compound	space group	case	theory	remark	E_vac − E_VBM [eV]	lab value
Pb3Sn2Se2Te3	Imm2	(010) surface, 9.4 Å film	PBEsol	-	4.2	-
InAlPSb(112̄0) slab	R3m, rhombohedral	10.8 Å thick film	PW91	-	4.9	-
SnGe2S3	P3m1	(11-20) surface, 7.7 Å film	LDA	-	5.1	-
InGaAlAs₃	-	(11-20) film, roughly 8 angstroms thick, using the ordered phase's crystallographic axes, outermost arsenic atoms replaced by nitrogen	PBE	-	5.0	-
NaAlGe(100) slab	P4/nmm, tetragonal	8.3 Å thick film	r2SCAN	-	3.3	-
KNa₂SbS₄(001) slab	I4̄2m, tetragonal	7.8 Å thick film	PBE	-	6.0	-
beta-GaS	P6₃/mmc, hexagonal	sheet, 2-layer	r²SCAN+D3(BJ)	-	6.2	GaS (P63/mmc): ionisation energy = 6.5 eV
GeSnO₄(010) slab	Cmmm, orthorhombic	13.3 Å thick film	r2SCAN	-	7.7	-
wurtzite GaSb(101̄0) slab	-	3.7 Å thick film	PBEsol	-	5.0	GaSb (F-43m): ionisation energy = 4.8 eV (photoemission threshold)
HfTiO₄(010) slab	P2₁2₁2, orthorhombic	5.1 Å thick film	TPSS	-	6.7	-
CuGaSSe(112̄0) slab	P3m1, trigonal	7.7 Å thick film	r²SCAN+rVV10	-	5.3	-
MgZnCl₄	P2/m, monoclinic	sheet, layer number N = 1	RPBE+D3	-	7.8	-
TlTaS₃(010) slab	Pnma, orthorhombic	3.5 Å thick film	PBE	-	6.4	-
CdHgTe₂(112̄0) slab	P3m1, trigonal	9.2 Å thick film	PBEsol	-	5.2	-
CdZn₃S₄	-	(11-20) film, roughly 8 angstroms thick, using the ordered phase's crystallographic axes, outermost sulfur atoms replaced by tellurium	r2SCAN	-	6.2	-
CuPt-ordered In2AsSb	R3m	(11-20) surface, 8.9 Å film	PBE	-	4.7	-
SnSSe	Cm, monoclinic	sheet, 2-layer	PBE+D3(BJ)	doubtful	6.0	-
B2CSe	R3m	sheet, 1 layer	HSE06@PBE	doubtful	4.7	-
YAl3N4	P3m1	(11-20) surface, 8.2 Å film	PBE	-	4.5	-
stishovite (SiO₂)	-	(100) surface, 6.3 Å thick film	HSE06@PBE	-	10.1	SiO2 (amorphous): ionisation energy = 9.4 eV
BN	P6̄m2, hexagonal	sheet, 2-layer	rVV10	doubtful	5.9	-
AlBN₂(112̄0) slab	P3m1, trigonal	7.1 Å thick film	LDA	-	5.2	-
rock-salt MgS	Fm-3m	(001) surface, 15.5 Å film	HSE06@PBE	-	6.1	-
Ta₂S₅(010) slab	Pmmn, orthorhombic	7.5 Å thick film	PBEsol	-	5.4	-
Al₂PAs(100) slab	Pmn2₁, orthorhombic	5.9 Å thick film	PBEsol	-	5.5	-
NbNO(100) slab	I4₁md, tetragonal	3.9 Å thick film	PBE	-	6.8	-
In2TeSe	R3m	sheet, 1 layer	r²SCAN+rVV10	doubtful	5.9	-
CaO	-	(001) film, ca. 14 Å thick, outermost calcium exchanged for magnesium	rSCAN	-	5.8	-
WMo₂S₆	Cm, monoclinic	sheet, 2-layer	PW91	doubtful	5.5	-
BiPO₄(001) slab	Cmcm, orthorhombic	10.8 Å thick film	HSE06@PBE	-	8.4	-
Na₃HF₂(100) slab	C2/m, monoclinic	15.1 Å thick film	HSE06@PBE	-	5.3	-
Sb₂S₃	R3̄m, rhombohedral	sheet, 2-layer	r²SCAN+D4	-	5.7	-